ThCaTl$_{2}$Se$_{4}$ (P2/m, #10) by r²SCAN+rVV10 -> number of 6s electrons per thallium atom in filled states 1.9, band center ε_6s − E$_{VBM}$ of occupied Tl states -4.64 eV, number of 6p electrons per thallium atom in filled states 0.9, number of 6d electrons per thorium atom in filled states 2.3, number of 5f electrons per thorium atom in filled states 0.6, band center ε_5f − E$_{VBM}$ of occupied Th states -1.69 eV
C$_{18}$H$_{12}$O$_{4}$S$_{4}$ (P-1, #2) by r²SCAN+rVV10 -> number of 3p electrons per sulfur atom in filled states 3.7, band center ε_3p − E$_{VBM}$ of occupied S states -3.80 eV
Sc2Fe2Ge2C (C2/m) by DFT-r2SCAN -> number of 3d electrons per scandium atom in filled states 1.9, centre of gravity of the occupied Sc 3d states with respect to the Fermi energy -2.42 eV, number of 3d electrons per iron atom in filled states 6.7, centre of gravity of the occupied Fe 3d states with respect to the Fermi energy -2.86 eV, number of 4s electrons per germanium atom in filled states 1.4, centre of gravity of the occupied Ge 4s states with respect to the Fermi energy -9.30 eV
AlTiSb (I4/mmm, #139) by DFT-r2SCAN -> number of 3d electrons per titanium atom in filled states 3.1, centre of gravity of the occupied Ti 3d states with respect to the Fermi energy -1.93 eV, number of 3p electrons per aluminum atom in filled states 2.1, number of 5s electrons per antimony atom in filled states 1.5, centre of gravity of the occupied Sb 5s states with respect to the Fermi energy -10.45 eV, number of 5p electrons per antimony atom in filled states 3.5
RhCs$_{3}$O$_{3}$ (Cmcm, #63) by r²SCAN+rVV10 -> number of 5p electrons per cesium atom in filled states 5.9, band center ε_5p − E$_{VBM}$ of occupied Cs states -9.30 eV, number of 4d electrons per rhodium atom in filled states 7.4, band center ε_4d − E$_{VBM}$ of occupied Rh states -3.05 eV, number of 2p electrons per oxygen atom in filled states 5.0, band center ε_2p − E$_{VBM}$ of occupied O states -3.71 eV
C$_{3}$H$_{14}$N$_{2}$O$_{11}$S$_{2}$U (P2/c, #13) by r²SCAN+rVV10 -> number of 3p electrons per sulfur atom in filled states 1.2, band center ε_3p − E$_{VBM}$ of occupied S states -5.90 eV
UCuF$_{6}$ (P-1, #2) by r²SCAN+U -> number of 3d electrons per copper atom in filled states 9.2, band center ε_3d − E$_{VBM}$ of occupied Cu states -2.54 eV, number of 6d electrons per uranium atom in filled states 1.1, band center ε_6d − E$_{VBM}$ of occupied U states -5.97 eV, number of 5f electrons per uranium atom in filled states 2.6, band center ε_5f − E$_{VBM}$ of occupied U states -1.56 eV
Al$_{3}$Ni$_{12}$Nb (P4/mmm, #123) by DFT-r2SCAN -> number of 4d electrons per niobium atom in filled states 4.4, centre of gravity of the occupied Nb 4d states with respect to the Fermi energy -3.60 eV, number of 3d electrons per nickel atom in filled states 8.9, centre of gravity of the occupied Ni 3d states with respect to the Fermi energy -2.07 eV, number of 3p electrons per aluminum atom in filled states 2.4, centre of gravity of the occupied Al 3p states with respect to the Fermi energy -4.30 eV